First-principles data

Q: What does r2SCAN+D3(BJ) give for trigonal Al2CdO6Sn (#164)?
A: The lowest zone-centre optic mode frequency (negative when imaginary) is 56.83 cm-1.

Task: estimate the MACE-MPA-0 (machine-learned potential) result for trigonal CuInPd (#156).
Answer: lowest zone-centre optic mode frequency (negative when imaginary) 71.78 cm-1

Q: What does DFT (PBE) give for LaGaBi2O6 (R3)?
A: The lowest zone-centre optic mode frequency (negative when imaginary) is 93.09 cm-1.

Q: What does PET-OMat-S+D3(BJ) (machine-learned potential) give for InAlAsSb (P3m1) (+1% uniaxial strain along [11-20])?
A: The lowest zone-centre optic mode frequency (negative when imaginary) is 35.59 cm-1.

Task: estimate the DFT (PBEsol) result for LiZnPSe4 (I-4).
Answer: lowest zone-centre optic mode frequency (negative when imaginary) 46.56 cm-1

When unstrained AlCl3 (C2/m) is measured, the refractive index is 1.56 (at 589 nm).
Task: estimate the PBE+D3(BJ) result for monoclinic aluminium chloride (AlCl3) (#12) (+1% strain along [010], no Poisson relaxation).
Answer: lowest zone-centre optic mode frequency (negative when imaginary) 112.6 cm-1, ε_∞ (isotropic average) 3.091 and isotropically averaged refractive index n(λ → ∞) 1.758

Task: estimate the DFT (PBEsol) result for hexagonal C2SiTi (#186) (-1% biaxial strain parallel to (0001)).
Answer: lowest zone-centre optic mode frequency (negative when imaginary) 95.08 cm-1

Task: estimate the DFT (PBEsol) result for LiAgCl2 (R-3m).
Answer: lowest zone-centre optic mode frequency (negative when imaginary) 81.34 cm-1

Q: What does MACE-MPA-0 (machine-learned potential) give for orthorhombic O4RuTa (#65)?
A: The lowest zone-centre optic mode frequency (negative when imaginary) is -72.04 cm-1.

Q: What does r2SCAN meta-GGA give for trigonal Al2As2GaSb (#156)?
A: The lowest zone-centre optic mode frequency (negative when imaginary) is 53.89 cm-1.

Q: What does PET-OMat-S (machine-learned potential) give for Nb3Si4As2 (C222)?
A: The lowest zone-centre optic mode frequency (negative when imaginary) is 119.2 cm-1.

Q: What does DFT (PBEsol) give for trigonal Ir2Sn2Tl (#164)?
A: The lowest zone-centre optic mode frequency (negative when imaginary) is 64.62 cm-1.